DFT results

| Compound | Space group | Method | Result |
|---|---|---|---|
| σ-Re3W2 | - | DFT-r2SCAN | bulk modulus B0 355 GPa |
| Al5LiSb4Te2 | C2, monoclinic | r²SCAN+rVV10 | formation enthalpy -0.4 eV per atom |